Simulation summary

According to r2SCAN meta-GGA, chalcopyrite ZnGeSb2 in I-42d has a K_0 of 53 GPa.

According to DFT (PBEsol), Ru4Ir4Co in I4/mmm has a K_0 of 356 GPa.